Relaxed structures from a DFT study of interstitial O near the interface of Al2SiO5 on GaN(0001)

They can include metastable forms and reference structures, such as a clean host or a free molecule. Learned potentials proposed many of the starting structures, and made any amorphous part.

A periodic cell (Al30Ga75H4N75O77Si15), relaxed in r2SCAN:
276
Lattice="11.4785 0 0 -0.4415 11.47 0 0.5053 -0.5656 23.5528" pbc="T T T"
N 10.285 7.838 0.049
N 7.241 8.608 0.033
N 0.997 10.141 0.026
N 2.697 3.958 0.073
N 8.075 5.547 0.073
N 9.377 10.861 0.075
Ga 8.46 0.715 0.507
Ga 5.387 1.49 0.48
Ga 2.234 2.098 0.514
Ga 4.557 4.528 0.492
Ga 1.381 5.328 0.531
Ga 3.646 7.531 0.526
Ga 10.699 3 0.632
Ga 7.578 3.728 0.553
Ga 9.879 5.995 0.597
Ga 6.705 6.83 0.616
Ga 0.583 8.338 0.643
Ga 5.852 9.831 0.561
Ga 2.825 10.541 0.581
Ga 8.94 9.072 0.718
Ga -0.338 11.375 0.709
N 2.278 2.078 2.397
N 8.474 0.685 2.485
N 5.391 1.448 2.466
N 7.602 3.733 2.518
N 4.557 4.513 2.463
N 1.412 5.33 2.479
N 3.625 7.553 2.522
N 5.852 9.88 2.527
N 2.767 10.605 2.544
N 10.714 2.976 2.583
N 9.839 6.027 2.561
N 6.731 6.808 2.574
N 0.568 8.33 2.577
N 8.953 9.092 2.635
N -0.346 11.375 2.627
Ga 2.746 3.958 2.682
Ga 6.712 0.191 3.169
Ga 3.627 0.932 3.178
Ga 0.571 1.702 3.237
Ga 8.929 2.467 3.172
Ga 5.825 3.229 3.157
Ga 11.175 4.761 3.208
Ga 8.056 5.522 3.176
Ga 4.952 6.282 3.162
Ga 1.891 7.055 3.218
Ga 10.282 7.808 3.226
Ga 7.162 8.592 3.203
Ga 4.085 9.334 3.174
Ga 1.008 10.114 3.228
Ga 9.357 10.892 3.224
O 2.534 3.393 4.4
N 6.719 0.19 5.133
N 8.938 2.466 5.131
N 5.829 3.238 5.122
N 8.055 5.524 5.139
N 4.968 6.3 5.125
N 4.08 9.338 5.141
N 3.632 0.904 5.158
N 0.53 1.664 5.203
N 11.167 4.763 5.161
N 1.868 7.08 5.171
N 10.273 7.825 5.178
N 7.164 8.6 5.156
N 0.99 10.123 5.182
N 9.359 10.882 5.171
N 2.77 4.083 5.661
Ga 11.561 -0.104 5.838
Ga 8.486 0.691 5.793
Ga 5.381 1.457 5.783
Ga 10.709 2.973 5.793
Ga 7.608 3.733 5.766
Ga 9.822 6.032 5.779
Ga 6.725 6.811 5.769
Ga 3.65 7.559 5.801
Ga 0.556 8.354 5.83
Ga 8.929 9.095 5.798
Ga 5.833 9.87 5.789
Ga 2.764 10.598 5.824
Ga 2.291 2.107 5.9
Ga 4.6 4.551 5.86
Ga 1.381 5.356 5.899
N 8.5 0.687 7.746
N 5.378 1.464 7.736
N 10.706 2.978 7.75
N 7.605 3.731 7.724
N 9.831 6.036 7.726
N 6.708 6.802 7.724
N 5.829 9.87 7.746
N 11.562 -0.104 7.808
N 4.537 4.528 7.803
N 1.415 5.309 7.834
N 3.648 7.559 7.752
N 0.57 8.361 7.789
N 8.934 9.09 7.754
N 2.751 10.604 7.795
N 2.296 2.16 7.867
Ga 6.718 0.198 8.347
Ga 8.05 5.535 8.316
Ga 3.65 0.9 8.45
Ga 0.508 1.683 8.435
Ga 8.941 2.474 8.379
Ga 5.835 3.241 8.395
Ga 2.752 3.998 8.391
Ga 11.139 4.759 8.399
Ga 4.955 6.297 8.442
Ga 1.895 7.08 8.437
Ga 10.277 7.822 8.374
Ga 7.159 8.582 8.367
Ga 4.075 9.323 8.436
Ga 9.347 10.862 8.436
Ga 0.99 10.138 8.487
N 8.074 5.551 10.245
N 6.714 0.226 10.271
N 8.948 2.49 10.342
N 5.821 3.259 10.337
N 11.16 4.753 10.346
N 10.309 7.814 10.315
N 7.147 8.569 10.308
N 3.645 0.905 10.415
N 0.493 1.69 10.394
N 2.743 4.004 10.375
N 4.941 6.269 10.395
N 1.905 7.066 10.364
N 4.074 9.298 10.391
N 9.309 10.855 10.419
N 0.98 10.171 10.508
Ga 2.288 2.204 10.896
Ga 7.603 3.797 10.865
Ga 9.828 6.044 10.876
Ga 6.722 6.782 10.91
Ga 5.848 9.885 10.902
Ga 8.439 0.713 10.97
Ga 5.408 1.46 10.958
Ga 10.691 3.004 11.006
Ga 1.438 5.3 10.973
Ga 0.581 8.325 10.97
Ga 8.909 9.017 11.019
Ga 11.484 -0.068 11.074
Ga 4.501 4.507 11.055
Ga 2.82 10.585 11.139
Ga 3.647 7.532 11.15
H 9.009 8.647 12.499
O 6.017 10.355 12.61
O 7.58 3.84 12.713
O 9.791 5.689 12.724
O 6.842 6.414 12.696
O 8.348 1.093 12.839
O 5.454 1.819 12.813
O 2.231 2.099 12.761
O 0.961 8.183 12.78
O 11.085 0.375 12.926
O 11.093 3.163 12.909
O 4.162 4.168 12.929
O 1.191 5.46 12.879
O 3.578 7.089 12.929
O 3.311 10.409 12.903
Al 7.11 2.27 13.411
Al 0.615 1.785 13.527
Al 11.143 4.842 13.5
Al 8.19 5.437 13.525
Al 3.863 2.247 13.614
Al 2.15 6.67 13.809
Al 9.502 0.198 13.902
O 8.137 10.107 14.025
Si 6.449 10.092 14.102
Si 0.55 8.833 14.204
Al 6.347 7.052 14.298
Si 2.872 10.795 14.39
Si 4.273 4.772 14.46
O 10.49 8.891 14.49
O 1.325 10.224 14.452
O 3.463 0.893 14.648
O 8.123 7.043 14.638
O 5.941 8.663 14.634
O 8.75 4.483 14.899
O 5.556 5.606 14.864
Al 8.83 8.642 14.857
O 7.098 2.418 15.078
O 4.077 3.259 15.148
O 2.946 5.521 15.116
O 1.159 7.558 15.106
O 6.464 -0.265 15.159
O 0.793 1.746 15.201
O 11.197 5.258 15.275
O 9.727 0.782 15.478
O 3.547 10.28 15.856
Si 9.767 4.77 16.041
Al 0.095 6.767 16.445
O 8.63 9.246 16.429
Al 1.055 0.832 16.578
Si 6.657 2.448 16.569
Al 5.605 -0.361 16.651
O 5.29 1.535 16.841
Al 3.615 2.416 16.762
O 10.116 3.39 16.877
O 0.751 10.587 16.883
Al 9.485 1.41 17.02
O 1.774 3.526 16.99
Al 2.781 5.061 16.976
O 9.701 6.13 16.963
O 6.609 3.902 17.215
O 2.679 0.99 17.31
O 1.459 6.192 17.43
O 11.154 8.158 17.419
Al 2.65 10.652 17.402
O 7.753 1.599 17.505
Al 0.244 3.252 17.73
O 3.889 6.626 17.691
O 6.711 6.804 17.714
O 4.009 3.901 17.76
Si 8.134 9.716 17.834
O 6.52 10.14 17.75
O 11.309 1.401 17.888
Si 0.382 9.436 17.983
O 9.345 -0.263 18.237
Al 8.429 6.753 18.225
O 2.019 9.075 18.206
O 4.204 10.826 18.223
Al 2.41 7.344 18.445
Si 5.324 6.916 18.51
Al 5.569 4.091 18.59
O 8.428 8.46 18.83
Al 10.731 0.16 19.24
O 11.322 4.097 19.207
Al 5.438 10.079 19.216
O 11.223 10.205 19.215
O 8.817 5.311 19.256
O 4.964 8.318 19.27
Al 7.547 1.715 19.361
O 9.165 2.538 19.365
O 5.402 5.598 19.536
O 6.213 2.816 19.625
Si 9.733 4.076 19.648
O 7.077 0.077 19.954
O 2.055 6.97 20.045
O 10.668 0.905 20.887
O 5.348 10.03 21.085
O 1.757 -0.382 21.264
O 7.685 1.967 21.31
O 1.427 2.559 21.258
O 10.074 3.791 21.276
O 2.319 4.735 21.286
O 9.382 7.314 21.284
O 6.364 7.509 21.323
O 8.047 9.871 21.333
O 4.618 2.654 21.392
O 0.235 6.007 21.429
O 0.237 8.64 21.443
O 2.935 9.033 21.357
Si 6.26 2.937 21.478
Al 0.435 4.227 21.485
O 6.724 4.48 21.479
Al 5.695 5.88 21.474
Si 2.445 6.364 21.473
O 4.071 6.675 21.469
Al 4.62 8.435 21.516
Si 6.756 10.808 21.474
Al 9.437 2.123 21.567
Al 0.827 0.979 21.698
Al 7.934 8.154 21.684
Al 3.047 3.216 21.76
Si 10.867 7.309 21.84
Si 1.524 9.586 21.801
H 4.141 0.25 22.46
H 8.54 4.987 22.605
H 9.884 10.224 22.608
N 7.186 -0.344 23.25
N 2.317 6.542 23.326
N 9.466 1.923 23.446
N 6.335 2.677 23.378
N 4.13 0.314 23.479
N 0.936 1.076 23.541
N 11.674 4.155 23.451
N 5.49 5.733 23.487
N 4.639 8.728 23.484

A periodic cell (Al30Ga75H4N75O77Si15, charge -1, net moment 1 μB), relaxed in r2SCAN:
276
Lattice="11.4785 0 0 -0.4415 11.47 0 0.5053 -0.5656 23.5528" pbc="T T T"
N 3.586 0.903 0.012
N 0.466 1.648 0.041
N 2.69 3.954 0.039
N 10.28 7.823 0.042
N 7.233 8.597 0.04
N 0.99 10.118 0.034
N 8.057 5.536 0.064
N 9.379 10.854 0.078
Ga 8.452 0.694 0.523
Ga 5.382 1.483 0.483
Ga 4.549 4.512 0.463
Ga 1.36 5.308 0.491
Ga 3.634 7.51 0.545
Ga 10.694 2.994 0.642
Ga 7.564 3.721 0.557
Ga 9.865 5.981 0.585
Ga 6.686 6.815 0.633
Ga 5.841 9.815 0.574
Ga 2.811 10.534 0.6
Ga 2.241 2.172 0.65
Ga 0.581 8.309 0.658
Ga 8.938 9.056 0.723
Ga -0.332 11.363 0.718
N 4.599 4.479 2.381
N 1.331 5.328 2.391
N 8.468 0.67 2.493
N 5.394 1.428 2.463
N 7.606 3.724 2.513
N 9.809 6.028 2.547
N 3.611 7.531 2.528
N 5.842 9.866 2.533
N 2.299 2.202 2.596
N 10.694 2.964 2.582
N 6.705 6.797 2.582
N 0.573 8.31 2.588
N 8.949 9.084 2.636
N 2.754 10.606 2.555
N -0.34 11.37 2.632
Ga 2.76 4.067 2.849
Ga 5.828 3.219 3.139
Ga 6.707 0.173 3.18
Ga 3.643 0.917 3.198
Ga 8.915 2.458 3.179
Ga 11.143 4.764 3.182
Ga 8.037 5.522 3.182
Ga 4.912 6.231 3.212
Ga 10.284 7.799 3.23
Ga 7.153 8.572 3.213
Ga 4.072 9.309 3.181
Ga 1.002 10.089 3.246
Ga 9.353 10.881 3.23
Ga 0.535 1.696 3.254
Ga 1.896 6.982 3.271
O 2.976 5.043 4.355
N 6.712 0.192 5.14
N 8.929 2.47 5.136
N 5.804 3.241 5.1
N 11.192 4.756 5.133
N 8.074 5.524 5.142
N 4.085 9.334 5.143
N 3.635 0.871 5.154
N 0.508 1.656 5.195
N 5.025 6.324 5.172
N 1.837 7.135 5.224
N 10.266 7.829 5.181
N 7.17 8.608 5.162
N 0.977 10.133 5.195
N 9.35 10.883 5.173
Ga 11.544 -0.111 5.846
Ga 8.479 0.696 5.797
Ga 5.372 1.469 5.785
Ga 10.708 2.988 5.793
Ga 7.582 3.743 5.759
Ga 4.471 4.53 5.776
Ga 1.495 5.268 5.795
Ga 9.852 6.025 5.776
Ga 6.748 6.815 5.794
Ga 3.652 7.548 5.802
Ga 8.926 9.094 5.804
Ga 5.833 9.867 5.795
Ga 2.763 10.569 5.83
Ga 2.262 1.994 5.922
Ga 0.542 8.363 5.859
N 2.71 3.763 6.029
N 5.378 1.467 7.737
N 10.709 2.985 7.749
N 7.613 3.734 7.718
N 9.834 6.042 7.724
N 6.732 6.819 7.745
N 11.55 -0.103 7.815
N 8.502 0.692 7.75
N 4.578 4.553 7.789
N 1.404 5.343 7.805
N 3.656 7.565 7.76
N 0.559 8.383 7.816
N 8.935 9.097 7.762
N 5.833 9.876 7.753
N 2.755 10.592 7.802
N 2.278 2.083 7.915
Ga 6.72 0.206 8.348
Ga 2.758 3.999 8.263
Ga 8.059 5.538 8.313
Ga 8.944 2.483 8.374
Ga 5.834 3.259 8.378
Ga 11.161 4.775 8.378
Ga 4.968 6.3 8.428
Ga 1.893 7.083 8.418
Ga 10.276 7.826 8.381
Ga 7.165 8.591 8.379
Ga 4.081 9.317 8.441
Ga 9.342 10.864 8.444
Ga 3.663 0.881 8.465
Ga 0.489 1.678 8.453
Ga 0.989 10.149 8.498
N 8.08 5.555 10.246
N 6.721 0.232 10.276
N 8.95 2.496 10.343
N 5.828 3.261 10.329
N 2.746 4.004 10.325
N 11.164 4.759 10.337
N 10.309 7.82 10.326
N 7.153 8.578 10.321
N 3.654 0.903 10.43
N 0.485 1.691 10.411
N 4.949 6.277 10.393
N 1.912 7.076 10.359
N 4.082 9.305 10.399
N 9.311 10.86 10.431
N 0.982 10.18 10.524
Ga 2.293 2.218 10.867
Ga 7.603 3.804 10.857
Ga 1.453 5.298 10.935
Ga 9.835 6.046 10.869
Ga 6.726 6.785 10.905
Ga 5.853 9.892 10.907
Ga 8.444 0.721 10.978
Ga 5.415 1.469 10.953
Ga 10.692 3.016 11.002
Ga 4.491 4.507 11.013
Ga 0.588 8.326 10.967
Ga 8.913 9.023 11.032
Ga 11.484 -0.063 11.09
Ga 3.654 7.533 11.142
Ga 2.826 10.588 11.146
H 9.017 8.67 12.516
O 6.036 10.364 12.616
O 2.235 2.114 12.745
O 7.587 3.855 12.709
O 9.801 5.702 12.724
O 6.861 6.434 12.697
O 5.459 1.83 12.81
O 0.968 8.189 12.787
O 11.084 0.388 12.946
O 8.355 1.11 12.851
O 11.097 3.177 12.911
O 4.164 4.18 12.909
O 1.206 5.473 12.859
O 3.59 7.11 12.93
O 3.326 10.408 12.911
Al 7.111 2.288 13.402
Al 0.625 1.801 13.518
Al 11.163 4.859 13.481
Al 8.199 5.449 13.52
Al 3.865 2.265 13.597
Al 2.152 6.691 13.79
Al 9.505 0.23 13.933
O 8.149 10.132 14.047
Si 6.46 10.106 14.11
Si 0.558 8.847 14.208
Al 6.357 7.065 14.297
Si 4.273 4.789 14.437
O 1.328 10.243 14.446
Si 2.878 10.811 14.387
O 10.501 8.897 14.506
O 3.467 0.91 14.636
O 8.132 7.061 14.648
O 5.956 8.676 14.645
O 8.745 4.499 14.903
O 5.556 5.62 14.852
Al 8.838 8.661 14.871
O 7.087 2.432 15.068
O 4.074 3.277 15.133
O 2.948 5.538 15.102
O 1.173 7.576 15.111
O 6.465 -0.254 15.166
O 0.803 1.751 15.194
O 11.205 5.279 15.258
O 9.729 0.809 15.518
O 3.548 10.295 15.855
Si 9.781 4.787 16.026
Al 0.105 6.781 16.441
O 8.654 9.276 16.442
Al 1.039 0.818 16.563
Si 6.639 2.444 16.557
Al 5.606 -0.346 16.657
Al 3.59 2.429 16.741
O 5.264 1.544 16.824
O 10.144 3.409 16.856
O 0.75 10.576 16.877
O 1.795 3.533 16.964
Al 2.799 5.077 16.959
O 9.716 6.143 16.954
Al 9.476 1.458 17.06
O 6.614 3.896 17.211
O 2.666 0.992 17.298
O 1.467 6.193 17.423
O 11.165 8.154 17.442
Al 2.651 10.661 17.399
O 7.713 1.561 17.48
Al 0.269 3.251 17.71
O 3.892 6.624 17.682
O 6.72 6.8 17.703
O 4.013 3.906 17.75
Si 8.142 9.726 17.85
O 6.525 10.141 17.76
O 11.327 1.406 17.886
Si 0.389 9.44 17.993
Al 8.438 6.746 18.22
O 2.028 9.081 18.21
O 4.205 10.835 18.224
O 9.338 -0.253 18.279
Al 2.414 7.345 18.445
Si 5.332 6.912 18.498
Al 5.572 4.084 18.583
O 8.433 8.454 18.827
O 9.185 2.51 19.223
O 11.338 4.079 19.197
O 8.827 5.284 19.228
O 4.965 8.315 19.245
Al 5.433 10.072 19.217
O 11.237 10.225 19.218
Al 10.741 0.181 19.253
Al 7.558 1.697 19.343
O 5.41 5.595 19.522
O 6.224 2.805 19.61
Si 9.735 4.036 19.601
O 7.054 0.077 19.968
O 2.04 6.964 20.04
O 10.676 0.906 20.913
O 5.338 10.012 21.086
O 1.427 2.541 21.245
O 10.052 3.74 21.227
O 1.748 -0.395 21.294
O 7.729 1.988 21.263
O 2.311 4.724 21.261
O 9.368 7.314 21.281
O 6.356 7.509 21.321
O 8.038 9.862 21.332
O 4.62 2.651 21.362
Al 0.42 4.21 21.448
O 11.672 5.982 21.4
O 4.071 6.668 21.444
O 0.231 8.623 21.439
O 2.928 9.023 21.357
Si 6.268 2.93 21.454
O 6.722 4.476 21.46
Al 5.694 5.877 21.474
Si 2.451 6.352 21.461
Al 4.609 8.427 21.539
Si 6.743 10.792 21.478
Al 9.451 2.096 21.623
Al 0.844 0.976 21.741
Al 3.045 3.201 21.742
Al 7.924 8.147 21.696
Si 10.856 7.292 21.833
Si 1.516 9.566 21.814
H 4.042 0.321 22.544
H 8.508 4.978 22.596
H 9.885 10.216 22.612
N 7.175 -0.354 23.249
N 6.339 2.654 23.339
N 2.307 6.53 23.3
N 11.645 4.132 23.409
N 9.46 1.903 23.473
N 5.481 5.728 23.465
N 4.624 8.718 23.496

A periodic cell (Al30Ga75H4N75O77Si15, charge -1, net moment 1 μB), relaxed in r2SCAN:
276
Lattice="11.4785 0 0 -0.4415 11.47 0 0.5053 -0.5656 23.5528" pbc="T T T"
N 3.582 0.921 0.037
N 10.267 7.824 0.041
N 0.98 10.131 0.036
N 0.476 1.666 0.051
N 2.668 3.974 0.066
N 8.053 5.547 0.081
N 7.223 8.602 0.055
N 9.378 10.863 0.09
Ga 1.342 5.33 0.382
Ga 8.45 0.701 0.533
Ga 5.38 1.489 0.506
Ga 3.598 7.517 0.524
Ga 10.7 3.019 0.631
Ga 7.559 3.739 0.573
Ga 4.486 4.505 0.578
Ga 9.88 5.982 0.623
Ga 6.673 6.816 0.635
Ga 5.83 9.819 0.579
Ga 2.796 10.543 0.597
Ga 2.244 2.202 0.699
Ga 0.562 8.305 0.676
Ga 8.935 9.061 0.728
Ga -0.33 11.383 0.728
N 0.777 5.964 2.011
N 8.472 0.694 2.503
N 5.41 1.427 2.488
N 7.612 3.733 2.529
N 3.565 7.522 2.518
N 5.823 9.87 2.54
N 0.08 -0.025 2.645
N 2.334 2.122 2.622
N 10.723 3.03 2.577
N 4.555 4.45 2.554
N 9.686 6.072 2.583
N 6.651 6.81 2.59
N 0.496 8.483 2.607
N 8.913 9.118 2.643
N 2.757 10.587 2.557
Ga 6.723 0.168 3.186
Ga 3.675 0.854 3.211
Ga 8.95 2.484 3.174
Ga 5.887 3.195 3.183
Ga 11.143 4.849 3.182
Ga 7.982 5.538 3.206
Ga 4.892 6.261 3.188
Ga 1.794 7.078 3.19
Ga 10.25 7.825 3.221
Ga 7.136 8.582 3.209
Ga 4.056 9.295 3.18
Ga 9.354 10.902 3.234
Ga 0.542 1.749 3.269
Ga 0.979 10.181 3.261
Ga 2.987 3.749 3.395
O 1.672 4.946 3.587
N 6.733 0.161 5.148
N 8.95 2.447 5.135
N 5.886 3.196 5.144
N 4.08 9.317 5.147
N 3.662 0.868 5.174
N 0.561 1.7 5.22
N 11.084 4.766 5.177
N 8.022 5.52 5.168
N 4.934 6.259 5.15
N 1.852 7.094 5.173
N 10.256 7.831 5.183
N 7.154 8.582 5.167
N 0.987 10.137 5.213
N 9.372 10.884 5.183
N 2.907 3.826 5.356
Ga 1.476 5.21 5.633
Ga 11.573 -0.084 5.848
Ga 8.494 0.683 5.801
Ga 5.408 1.432 5.798
Ga 10.703 2.99 5.795
Ga 7.636 3.722 5.781
Ga 9.804 6.041 5.786
Ga 6.693 6.794 5.781
Ga 3.621 7.539 5.796
Ga 0.547 8.34 5.827
Ga 8.924 9.094 5.8
Ga 5.829 9.848 5.796
Ga 2.766 10.574 5.837
Ga 2.342 2.112 5.9
Ga 4.6 4.479 5.86
N 7.62 3.721 7.741
N 1.456 5.254 7.691
N 9.832 6.04 7.74
N 6.708 6.794 7.736
N 11.568 -0.105 7.819
N 8.506 0.68 7.758
N 5.391 1.448 7.75
N 10.71 2.965 7.755
N 4.549 4.504 7.796
N 3.652 7.547 7.751
N 0.568 8.351 7.794
N 8.932 9.091 7.762
N 5.829 9.858 7.756
N 2.757 10.592 7.807
N 2.313 2.155 7.856
Ga 11.18 4.761 8.329
Ga 8.059 5.529 8.318
Ga 6.729 0.183 8.357
Ga 3.659 0.891 8.447
Ga 0.521 1.681 8.427
Ga 8.954 2.465 8.388
Ga 5.85 3.227 8.396
Ga 2.761 3.995 8.368
Ga 4.955 6.282 8.428
Ga 1.888 7.027 8.364
Ga 10.277 7.821 8.373
Ga 7.161 8.573 8.371
Ga 4.075 9.305 8.438
Ga 9.353 10.858 8.443
Ga 0.994 10.124 8.485
N 8.079 5.545 10.249
N 6.724 0.218 10.284
N 5.832 3.249 10.338
N 11.179 4.752 10.303
N 1.906 7.046 10.317
N 10.311 7.814 10.318
N 7.152 8.562 10.315
N 3.651 0.898 10.415
N 0.505 1.682 10.392
N 8.959 2.483 10.354
N 2.752 3.997 10.359
N 4.95 6.257 10.386
N 4.08 9.289 10.393
N 9.316 10.85 10.432
N 0.985 10.165 10.513
Ga 9.843 6.034 10.848
Ga 2.298 2.201 10.887
Ga 7.613 3.792 10.862
Ga 6.727 6.776 10.908
Ga 0.593 8.31 10.945
Ga 5.853 9.874 10.906
Ga 8.449 0.708 10.988
Ga 5.415 1.452 10.956
Ga 10.709 3.009 10.982
Ga 4.508 4.498 11.043
Ga 1.446 5.293 10.95
Ga 8.914 9.011 11.028
Ga 11.49 -0.071 11.081
Ga 3.645 7.515 11.12
Ga 2.825 10.576 11.135
H 8.998 8.645 12.511
O 6.036 10.341 12.616
O 7.583 3.847 12.711
O 9.803 5.687 12.704
O 6.855 6.422 12.7
O 5.456 1.819 12.811
O 2.239 2.11 12.754
O 0.973 8.177 12.764
O 11.085 0.388 12.942
O 8.352 1.103 12.858
O 11.105 3.171 12.894
O 4.173 4.171 12.921
O 1.202 5.461 12.859
O 3.581 7.089 12.905
O 3.33 10.414 12.9
Al 7.109 2.279 13.407
Al 0.625 1.797 13.521
Al 11.155 4.848 13.483
Al 8.205 5.441 13.514
Al 3.868 2.254 13.609
Al 2.155 6.676 13.788
Al 9.508 0.231 13.942
O 8.155 10.129 14.042
Si 6.466 10.098 14.11
Si 0.562 8.835 14.186
Al 6.366 7.056 14.306
Si 4.277 4.781 14.45
O 1.332 10.229 14.43
Si 2.879 10.802 14.382
O 10.505 8.885 14.483
O 3.461 0.9 14.637
O 8.143 7.052 14.64
O 5.968 8.668 14.652
O 8.767 4.491 14.892
O 5.559 5.615 14.861
Al 8.844 8.656 14.863
O 7.077 2.439 15.07
O 4.07 3.27 15.141
O 2.95 5.533 15.102
O 1.177 7.569 15.094
O 6.467 -0.255 15.158
O 0.8 1.756 15.196
O 11.212 5.277 15.253
O 9.722 0.818 15.526
O 3.55 10.289 15.849
Si 9.79 4.788 16.027
Al 0.105 6.785 16.431
O 8.66 9.283 16.43
Al 1.039 0.835 16.574
Si 6.636 2.442 16.562
Al 5.614 -0.347 16.655
O 5.26 1.543 16.822
Al 3.594 2.432 16.758
O 10.148 3.423 16.875
O 9.719 6.152 16.944
O 0.749 10.59 16.864
O 1.787 3.537 16.987
Al 2.796 5.079 16.967
Al 9.464 1.434 17.086
O 6.616 3.892 17.22
O 2.668 0.998 17.304
O 1.466 6.201 17.413
O 11.168 8.168 17.417
Al 2.655 10.667 17.393
O 7.695 1.548 17.485
Al 0.262 3.255 17.738
O 3.895 6.628 17.676
O 6.721 6.808 17.682
O 4.016 3.912 17.752
Si 8.147 9.729 17.84
O 6.532 10.148 17.754
O 11.327 1.411 17.9
Si 0.388 9.451 17.978
Al 8.434 6.752 18.209
O 2.028 9.091 18.194
O 4.211 10.835 18.217
O 9.347 -0.249 18.272
Al 2.418 7.359 18.427
Si 5.339 6.917 18.49
Al 5.574 4.089 18.591
O 8.437 8.458 18.814
O 9.159 2.503 19.211
O 11.321 4.067 19.235
O 8.808 5.283 19.204
O 4.98 8.32 19.235
Al 5.439 10.076 19.216
O 11.235 10.226 19.208
Al 10.742 0.182 19.27
Al 7.53 1.705 19.357
O 5.426 5.604 19.516
O 6.199 2.81 19.628
Si 9.699 4.03 19.6
O 7.06 0.077 19.971
O 2.039 6.978 20.017
O 10.664 0.92 20.925
O 5.336 10.017 21.084
O 1.43 2.545 21.229
O 9.99 3.746 21.222
O 2.312 4.738 21.249
O 1.725 -0.392 21.292
O 7.699 1.992 21.294
O 9.355 7.324 21.281
O 6.35 7.509 21.345
O 2.922 9.04 21.349
O 8.031 9.865 21.342
O 4.608 2.639 21.401
Al 0.385 4.216 21.395
O 11.641 5.986 21.359
Si 2.458 6.374 21.435
O 4.081 6.676 21.418
O 0.224 8.625 21.441
Si 6.246 2.938 21.499
O 6.707 4.479 21.479
Al 5.687 5.878 21.491
Al 4.601 8.438 21.544
Si 6.738 10.796 21.487
Al 9.429 2.102 21.647
Al 7.918 8.151 21.715
Al 0.845 0.99 21.753
Al 3.032 3.212 21.755
Si 10.846 7.291 21.832
Si 1.505 9.571 21.818
H 4.04 0.352 22.569
H 8.518 4.985 22.614
H 9.891 10.226 22.623
N 2.296 6.586 23.226
N 7.168 -0.347 23.259
N 11.611 4.121 23.333
N 6.311 2.682 23.401
N 9.448 1.91 23.493
N 5.449 5.706 23.511
N 4.615 8.726 23.497
